Calculations on Pd on Ga's site in β-Ga2O3 (C2/m) (on the Ga site with 6 O neighbours at a mean 2.00 Å, net spin 0 μB at charge +1 and 1 μB at charge 0) with hybrid DFT (HSE06) (remark: the host also self-traps holes; such barriers missed their lab check, and real ones can be far lower) yield a classical hole capture barrier at charge 0 from the configuration coordinate diagram of 0.35 eV and a Marcus barrier for hole capture in charge state 0 of 0.29 eV.
With DFT (r2SCAN), we obtain for Zn on Al's site in Mo3Al (Pm-3n) (remark: not checked against measurements) a Zn impurity formation energy, referenced to bulk Zn and bulk Al of 0.97 eV.